Computed values

crystal	case	theory	remark	stable charge across the gap of amorphous InGa3Zn2O8 [e]
Sn_Ga point defect close to the interface of amorphous HfO$_2$ on amorphous InGa$_3$Zn$_2$O$_8$	6.3 Å into the amorphous InGa3Zn2O8 from interface 1, at a site bonded to 5 O	HISS	one site in one model; shallow levels aren't counted	1